formula, space group, method, average volume per atom [A^3/atom]
yttrium lead boride Y₃PbB, No. 221, PBEsol, 24.7